{"compound": "⅔ H + ⅓ CF3 on the C face of 3C-SiC(111) at +0.8% strain", "method": "DFT-PBEsol", "grafting energy [eV per site]": 0.212}
{"compound": "(111)-oriented diamond functionalized with one-third of a monolayer each of chlorine, fluorine and hydrogen", "method": "Our DFT code (LDA)", "grafting energy [eV per site]": 0.763, "ionisation potential [eV]": 6.25, "electron affinity [eV]": 2.12}
{"compound": "Br-terminated Si-face 3C-SiC(111) under −2.4% strain", "method": "DFT-PBEsol", "grafting energy [eV per site]": 0.423}
{"compound": "(111)-oriented diamond with surface coverages of ⅓ OH and ⅔ H under an applied strain of −0.7%", "method": "Our DFT code (LDA)", "grafting energy [eV per site]": 0.261, "ionisation potential [eV]": 4.07}
{"compound": "⅔ H + ⅓ Br on Si(111) at −3% strain", "method": "DFT-PBEsol", "grafting energy [eV per site]": -0.258}
{"compound": "CH3/CN/H-terminated 3C-SiC(111) (1:1:1 site ratio, C face, ε = +0.8%)", "method": "DFT-PBEsol", "grafting energy [eV per site]": 0.381}
{"compound": "⅔ Cl + ⅓ CN on Si(111) at −1% strain", "method": "VASP (PBE)", "grafting energy [eV per site]": -0.383, "ionisation potential [eV]": 6.80, "electron affinity [eV]": 6.32}
{"compound": "⅓ CCH + ⅓ H + ⅓ N on the C face of 3C-SiC(111)", "method": "VASP (PBE)", "grafting energy [eV per site]": -0.350, "ionisation potential [eV]": 5.00, "electron affinity [eV]": 3.65}